Calculated properties

formula	symmetry	system	method	remark	result
Pt5SnBi(001) slab	I4/mmm, #139	-	r²SCAN	-	ΔE_O* (r2SCAN) 1.74 eV; DFT-r2SCAN OH adsorption energy 0.57 eV; E_ads(O) − E_ads(OH) (r²SCAN) 1.17 eV
Hg5Ga16Ge3As24	Pmm2	slab: large	r²SCAN	+0.23 eV on another face	ΔE_O* (r2SCAN) 0.57 eV
Fe4Ir3Al(001) slab	Pmmm, #47	slab: large	r²SCAN	-	ΔE_O* (r2SCAN) -0.21 eV
Co5Pt4(301) slab	I4/mmm, #139	-	r²SCAN	-	ΔE_O* (r2SCAN) -0.09 eV